Computed values

[DFT-PBE] LaLuAl₂O₆ (lanthanum lutetium aluminum oxide) (R32): average electron effective mass = 1.67 m₀
[DFT (LDA)] ordered InSe₀.₇₅S₀.₂₅, two-dimensional (2D) nanosheet, +4% biaxial strain in its plane: average electron effective mass = 0.17 m₀
[DFT-PBE] ordered Ge₀.₇Si₀.₃ (R3m) (remark: doubtful): average electron effective mass = 0.05 m₀
[vdW-DF-cx] ordered Sn₀.₁Si₀.₉ (I-4m2) (remark: doubtful: the gap is so narrow that the bands may be inverted): average electron effective mass = 0.30 m₀
[rev-vdW-DF2] CdCl2-type manganese(II) chloride (remark: not the ground state): average electron effective mass = 1.49 m₀
[DFT-r2SCAN] BaMnO3 (R3m), +4.5% biaxial strain in the (0001) plane, other dimensions held: average electron effective mass = 5.10 m₀
[PBE+D3(BJ)] ordered Hf₀.₇₅Zr₀.₂₅Se₂ (C2/m), +1% biaxial strain in the (100) plane (remark: doubtful: the gap is so narrow that the bands may be inverted): average electron effective mass = 0.43 m₀
[r2SCAN+D3(BJ)] Sc₂InGaO₆ (scandium indium gallium oxide) (R3): average electron effective mass = 0.44 m₀
[DFT-r2SCAN] alpha-lithium oxide, at 6 GPa: average electron effective mass = 0.50 m₀
[GFN1-xTB (tight binding)] β-Si3N4 (P63/m): average electron effective mass = 1.26 m₀ [experimental value: Si3N4 (amorphous): electron mass 0.5 m_e (film, approximate value)]
[DFT (LDA)] IrLiCs₂C₆N₆ (Fm-3m), +2.4% biaxial strain in the (001) plane: average electron effective mass = 1.54 m₀
[DFT-PBE] NiBi₂SnO₆ (nickel bismuth tin oxide) (R3): average electron effective mass = 1.08 m₀